1. sodium nickel dioxide (NaNiO$_{2}$) in P2$_{1}$/c, +4.5% shear strain between [100] and [010]: r2SCAN mean distance to the nearest neighbour 1.993 Å, shortest distance from Ni to its first shell of neighbours 1.897 Å, longest distance from Ni to its first shell of neighbours 2.127 Å
2. Br$_{6}$CsTlZr in R3: HSE06 calculated band gap 3.73 eV
3. Al$_{2}$InN$_{3}$ in Imm2, +1.2% biaxial strain in the (001) plane: PET-MAD-S 1.6 (machine-learned potential) volume 12.0 Å³ per atom
4. ordered Cd$_{0.5}$Zn$_{0.5}$S$_{0.625}$Se$_{0.375}$ in R3m, on the lattice of Mg4Zn4S5Se3: HSE06 calculated smallest direct gap 1.844 eV